Computed values

With derived from HSE06, and from the study of doping limits (r2SCAN, against HSE06's band edges), we obtain for 2-MnP4 (space group P-1) a width of the Fermi-level window between the doping limits of 2.90 eV.

Calculations on Zn$_2$PtO$_4$ (space group No. 74) with derived from HSE06, and from the study of doping limits (r2SCAN, against HSE06's band edges) yield a width of the Fermi-level window between the doping limits of 1.21 eV.